At the HSE06+SOC level, hole carriers in SrYAgSe$_3$ [Cmcm] shows a Seebeck coefficient at 600 K (doping 1e+18 per cm³) of 571 μV/K, a Seebeck coefficient at 600 K (doping 1e+19 per cm³) of 376 μV/K, a Seebeck coefficient at 600 K (doping 1e+20 per cm³) of 200 μV/K and a Seebeck coefficient at 600 K (doping 1e+21 per cm³) of 71 μV/K.
According to r2SCAN+SOC, hole carriers in AuInS [P2$_1$/c] (remark: The undoped crystal's own electrons and holes change the coefficient by 10 μV/K or more up to 10¹⁸ per cm³ at 900 K, and the second set's often at heavier doping and lower temperature too. Those values hang on the gap, and on giving electrons and holes the same relaxation time. r2SCAN usually makes a gap too narrow. HSE06 gives these bands a gap of 1.37 eV) has a Seebeck coefficient at 600 K (doping 1e+18 per cm³) of 635 μV/K, a Seebeck coefficient at 600 K (doping 1e+19 per cm³) of 438 μV/K, a Seebeck coefficient at 600 K (doping 1e+20 per cm³) of 252 μV/K and a Seebeck coefficient at 600 K (doping 1e+21 per cm³) of 101 μV/K.
According to r2SCAN+SOC, n-type carriers in Mg$_2$ScO$_2$(BO$_3$) [Pbam] has a Seebeck coefficient at 600 K (doping 1e+18 per cm³) of -741 μV/K, a Seebeck coefficient at 600 K (doping 1e+19 per cm³) of -543 μV/K, a Seebeck coefficient at 600 K (doping 1e+20 per cm³) of -347 μV/K and a Seebeck coefficient at 600 K (doping 1e+21 per cm³) of -168 μV/K.
According to r2SCAN+SOC, n-type carriers in C$_4$H$_{12}$CaO$_{10}$ [P$\bar{1}$] (remark: The electrons are so heavy that they may hop rather than move in bands, which the calculation assumes) has a Seebeck coefficient at 600 K (doping 1e+18 per cm³) of -749 μV/K, a Seebeck coefficient at 600 K (doping 1e+19 per cm³) of -551 μV/K, a Seebeck coefficient at 600 K (doping 1e+20 per cm³) of -352 μV/K and a Seebeck coefficient at 600 K (doping 1e+21 per cm³) of -156 μV/K.
According to r2SCAN+SOC, hole carriers in SnGeO$_3$ [P2$_1$/c] has a Seebeck coefficient at 600 K (doping 1e+18 per cm³) of 664 μV/K, a Seebeck coefficient at 600 K (doping 1e+19 per cm³) of 466 μV/K, a Seebeck coefficient at 600 K (doping 1e+20 per cm³) of 271 μV/K and a Seebeck coefficient at 600 K (doping 1e+21 per cm³) of 96 μV/K.
According to r2SCAN+SOC, hole carriers in rhombohedral Al$_4$C$_3$ has a Seebeck coefficient at 600 K (doping 1e+18 per cm³) of 736 μV/K, a Seebeck coefficient at 600 K (doping 1e+19 per cm³) of 538 μV/K, a Seebeck coefficient at 600 K (doping 1e+20 per cm³) of 340 μV/K and a Seebeck coefficient at 600 K (doping 1e+21 per cm³) of 144 μV/K.
At the HSE06+SOC level, electrons in MgZn2S3 [Imm2] shows a Seebeck coefficient at 600 K (doping 1e+18 per cm³) of -392 μV/K, a Seebeck coefficient at 600 K (doping 1e+19 per cm³) of -203 μV/K and a Seebeck coefficient at 600 K (doping 1e+20 per cm³) of -66 μV/K.
At the HSE06+SOC level, electrons in BaHf(AsO4)2 [C2/m] shows a Seebeck coefficient at 600 K (doping 1e+18 per cm³) of -589 μV/K, a Seebeck coefficient at 600 K (doping 1e+19 per cm³) of -394 μV/K, a Seebeck coefficient at 600 K (doping 1e+20 per cm³) of -218 μV/K and a Seebeck coefficient at 600 K (doping 1e+21 per cm³) of -70 μV/K.
According to r2SCAN+SOC, hole carriers in Zn$_2$Ge$_3$O$_8$ [P4$_3$32] (remark: The holes are so heavy that they may hop rather than move in bands, which the calculation assumes) has a Seebeck coefficient at 600 K (doping 1e+18 per cm³) of 832 μV/K, a Seebeck coefficient at 600 K (doping 1e+19 per cm³) of 633 μV/K, a Seebeck coefficient at 600 K (doping 1e+20 per cm³) of 435 μV/K and a Seebeck coefficient at 600 K (doping 1e+21 per cm³) of 239 μV/K.
According to r2SCAN+SOC, hole carriers in Lu$_2$WO$_6$ [P2/c] (remark: The holes are so heavy that they may hop rather than move in bands, which the calculation assumes) has a Seebeck coefficient at 600 K (doping 1e+18 per cm³) of 845 μV/K, a Seebeck coefficient at 600 K (doping 1e+19 per cm³) of 646 μV/K, a Seebeck coefficient at 600 K (doping 1e+20 per cm³) of 448 μV/K and a Seebeck coefficient at 600 K (doping 1e+21 per cm³) of 248 μV/K.
At the r2SCAN+SOC level, electrons in RbLiBr2 [Cmcm] shows a Seebeck coefficient at 600 K (doping 1e+18 per cm³) of -460 μV/K, a Seebeck coefficient at 600 K (doping 1e+19 per cm³) of -266 μV/K and a Seebeck coefficient at 600 K (doping 1e+20 per cm³) of -102 μV/K.
At the r2SCAN+SOC level, hole carriers in SnGeO$_4$ [I4$_1$md] shows a Seebeck coefficient at 600 K (doping 1e+18 per cm³) of 638 μV/K, a Seebeck coefficient at 600 K (doping 1e+19 per cm³) of 441 μV/K, a Seebeck coefficient at 600 K (doping 1e+20 per cm³) of 249 μV/K and a Seebeck coefficient at 600 K (doping 1e+21 per cm³) of 96 μV/K.
According to r2SCAN+SOC, electrons in 1T-ZrTe2 [P-3m1] (remark: The undoped crystal's own electrons and holes change the coefficient by 10 μV/K or more up to 10²¹ per cm³ at 300 K, up to 10²¹ at 600 K and up to 10²¹ at 900 K, and the second set's often at heavier doping and lower temperature too. Those values hang on the overlap, and on giving electrons and holes the same relaxation time. r2SCAN can close a real gap. HSE06 gives these bands no gap) has a Seebeck coefficient at 600 K (doping 1e+18 per cm³) of -29 μV/K, a Seebeck coefficient at 600 K (doping 1e+19 per cm³) of -30 μV/K, a Seebeck coefficient at 600 K (doping 1e+20 per cm³) of -32 μV/K and a Seebeck coefficient at 600 K (doping 1e+21 per cm³) of -41 μV/K.
According to HSE06+SOC, hole carriers in Ag$_2$SiS$_3$ [Cmc2$_1$] has a Seebeck coefficient at 600 K (doping 1e+18 per cm³) of 623 μV/K, a Seebeck coefficient at 600 K (doping 1e+19 per cm³) of 425 μV/K, a Seebeck coefficient at 600 K (doping 1e+20 per cm³) of 231 μV/K and a Seebeck coefficient at 600 K (doping 1e+21 per cm³) of 85 μV/K.
According to r2SCAN+SOC, n-type carriers in Sr$_3$TiO$_5$ [I4/mcm] has a Seebeck coefficient at 600 K (doping 1e+18 per cm³) of -700 μV/K, a Seebeck coefficient at 600 K (doping 1e+19 per cm³) of -502 μV/K, a Seebeck coefficient at 600 K (doping 1e+20 per cm³) of -307 μV/K and a Seebeck coefficient at 600 K (doping 1e+21 per cm³) of -134 μV/K.
According to r2SCAN+SOC, hole carriers in YScO$_3$ [R$\bar{3}$] has a Seebeck coefficient at 600 K (doping 1e+18 per cm³) of 871 μV/K, a Seebeck coefficient at 600 K (doping 1e+19 per cm³) of 672 μV/K, a Seebeck coefficient at 600 K (doping 1e+20 per cm³) of 474 μV/K and a Seebeck coefficient at 600 K (doping 1e+21 per cm³) of 276 μV/K.
At the r2SCAN+SOC level, n-type carriers in Sr$_3$Y(BO$_3$)$_3$ [R$\bar{3}$] shows a Seebeck coefficient at 600 K (doping 1e+18 per cm³) of -510 μV/K, a Seebeck coefficient at 600 K (doping 1e+19 per cm³) of -314 μV/K, a Seebeck coefficient at 600 K (doping 1e+20 per cm³) of -136 μV/K and a Seebeck coefficient at 600 K (doping 1e+21 per cm³) of -29 μV/K.
At the HSE06+SOC level, n-type carriers in La$_2$SnO$_5$ [Pbam] shows a Seebeck coefficient at 600 K (doping 1e+18 per cm³) of -475 μV/K, a Seebeck coefficient at 600 K (doping 1e+19 per cm³) of -281 μV/K and a Seebeck coefficient at 600 K (doping 1e+20 per cm³) of -122 μV/K.
According to HSE06+SOC, n-type carriers in Ba(SCN)$_2$ [C2/c] has a Seebeck coefficient at 600 K (doping 1e+18 per cm³) of -762 μV/K, a Seebeck coefficient at 600 K (doping 1e+19 per cm³) of -564 μV/K, a Seebeck coefficient at 600 K (doping 1e+20 per cm³) of -365 μV/K and a Seebeck coefficient at 600 K (doping 1e+21 per cm³) of -167 μV/K.
According to HSE06+SOC, electrons in KZn2(BO3)Cl2 [R32] has a Seebeck coefficient at 600 K (doping 1e+18 per cm³) of -492 μV/K, a Seebeck coefficient at 600 K (doping 1e+19 per cm³) of -297 μV/K and a Seebeck coefficient at 600 K (doping 1e+20 per cm³) of -123 μV/K.
At the r2SCAN+SOC level, hole carriers in CaCu$_2$F$_8$ [I422] (remark: The undoped crystal's own electrons and holes change the coefficient by 10 μV/K or more up to 10¹⁸ per cm³ at 900 K, and the second set's often at heavier doping and lower temperature too. Those values hang on the gap, and on giving electrons and holes the same relaxation time. r2SCAN usually makes a gap too narrow. HSE06 gives these bands a gap of 3.84 eV; The holes are so heavy that they may hop rather than move in bands, which the calculation assumes) shows a Seebeck coefficient at 600 K (doping 1e+18 per cm³) of 855 μV/K, a Seebeck coefficient at 600 K (doping 1e+19 per cm³) of 656 μV/K, a Seebeck coefficient at 600 K (doping 1e+20 per cm³) of 458 μV/K and a Seebeck coefficient at 600 K (doping 1e+21 per cm³) of 259 μV/K.
At the r2SCAN+SOC level, n-type carriers in kyawthuite (BiSbO$_4$) shows a Seebeck coefficient at 600 K (doping 1e+18 per cm³) of -603 μV/K, a Seebeck coefficient at 600 K (doping 1e+19 per cm³) of -405 μV/K, a Seebeck coefficient at 600 K (doping 1e+20 per cm³) of -212 μV/K and a Seebeck coefficient at 600 K (doping 1e+21 per cm³) of -61 μV/K.
At the HSE06+SOC level, holes in CaNb2O6 [Pbam] shows a Seebeck coefficient at 600 K (doping 1e+18 per cm³) of 739 μV/K, a Seebeck coefficient at 600 K (doping 1e+19 per cm³) of 541 μV/K, a Seebeck coefficient at 600 K (doping 1e+20 per cm³) of 344 μV/K and a Seebeck coefficient at 600 K (doping 1e+21 per cm³) of 157 μV/K.
At the r2SCAN+SOC level, n-type carriers in ZrRu$_3$C [Pm$\bar{3}$m] (remark: The undoped crystal's own electrons and holes change the coefficient by 10 μV/K or more up to 10²¹ per cm³ at 300 K, up to 10²¹ at 600 K and up to 10²¹ at 900 K, and the second set's often at heavier doping and lower temperature too. Those values, of which some even have their sign reversed, hang on the overlap, and on giving electrons and holes the same relaxation time. r2SCAN can close a real gap. HSE06 gives these bands no gap) shows a Seebeck coefficient at 600 K (doping 1e+18 per cm³) of 1 μV/K, a Seebeck coefficient at 600 K (doping 1e+19 per cm³) of 1 μV/K, a Seebeck coefficient at 600 K (doping 1e+20 per cm³) of 1 μV/K and a Seebeck coefficient at 600 K (doping 1e+21 per cm³) of 1 μV/K.
According to r2SCAN+SOC, hole carriers in NaNdS$_2$ [R$\bar{3}$m] has a Seebeck coefficient at 600 K (doping 1e+18 per cm³) of 736 μV/K, a Seebeck coefficient at 600 K (doping 1e+19 per cm³) of 538 μV/K, a Seebeck coefficient at 600 K (doping 1e+20 per cm³) of 341 μV/K and a Seebeck coefficient at 600 K (doping 1e+21 per cm³) of 161 μV/K.
According to HSE06+SOC, hole carriers in BaSe$_2$S [P$\bar{4}$2$_1$m] has a Seebeck coefficient at 600 K (doping 1e+18 per cm³) of 768 μV/K, a Seebeck coefficient at 600 K (doping 1e+19 per cm³) of 570 μV/K, a Seebeck coefficient at 600 K (doping 1e+20 per cm³) of 377 μV/K and a Seebeck coefficient at 600 K (doping 1e+21 per cm³) of 200 μV/K.
According to HSE06+SOC, hole carriers in AuAlS$_2$ [R$\bar{3}$m] has a Seebeck coefficient at 600 K (doping 1e+18 per cm³) of 733 μV/K, a Seebeck coefficient at 600 K (doping 1e+19 per cm³) of 535 μV/K, a Seebeck coefficient at 600 K (doping 1e+20 per cm³) of 340 μV/K and a Seebeck coefficient at 600 K (doping 1e+21 per cm³) of 170 μV/K.
At the HSE06+SOC level, hole carriers in Sc$_3$IrO$_6$ [R$\bar{3}$] (remark: The holes are so heavy that they may hop rather than move in bands, which the calculation assumes) shows a Seebeck coefficient at 600 K (doping 1e+18 per cm³) of 820 μV/K, a Seebeck coefficient at 600 K (doping 1e+19 per cm³) of 622 μV/K, a Seebeck coefficient at 600 K (doping 1e+20 per cm³) of 423 μV/K and a Seebeck coefficient at 600 K (doping 1e+21 per cm³) of 221 μV/K.
According to r2SCAN+SOC, hole carriers in ZnIr$_2$S$_4$ [Fd$\bar{3}$m] (remark: The undoped crystal's own electrons and holes change the coefficient by 10 μV/K or more up to 10¹⁸ per cm³ at 900 K, and the second set's often at heavier doping and lower temperature too. Those values hang on the gap, and on giving electrons and holes the same relaxation time. r2SCAN usually makes a gap too narrow. HSE06 gives these bands a gap of 2.13 eV) has a Seebeck coefficient at 600 K (doping 1e+18 per cm³) of 793 μV/K, a Seebeck coefficient at 600 K (doping 1e+19 per cm³) of 595 μV/K, a Seebeck coefficient at 600 K (doping 1e+20 per cm³) of 396 μV/K and a Seebeck coefficient at 600 K (doping 1e+21 per cm³) of 196 μV/K.
According to r2SCAN+SOC, hole carriers in SrTa$_4$O$_{11}$ [P6$_3$22] has a Seebeck coefficient at 600 K (doping 1e+18 per cm³) of 746 μV/K, a Seebeck coefficient at 600 K (doping 1e+19 per cm³) of 548 μV/K, a Seebeck coefficient at 600 K (doping 1e+20 per cm³) of 355 μV/K and a Seebeck coefficient at 600 K (doping 1e+21 per cm³) of 186 μV/K.
According to r2SCAN+SOC, n-type carriers in mullite-type Al$_5$O$_6$(BO$_3$) has a Seebeck coefficient at 600 K (doping 1e+18 per cm³) of -493 μV/K, a Seebeck coefficient at 600 K (doping 1e+19 per cm³) of -297 μV/K and a Seebeck coefficient at 600 K (doping 1e+20 per cm³) of -123 μV/K.
According to r2SCAN+SOC, n-type carriers in Sr$_3$Al$_3$Ge$_2$SbO$_{14}$ [P321] has a Seebeck coefficient at 600 K (doping 1e+18 per cm³) of -478 μV/K, a Seebeck coefficient at 600 K (doping 1e+19 per cm³) of -283 μV/K and a Seebeck coefficient at 600 K (doping 1e+20 per cm³) of -114 μV/K.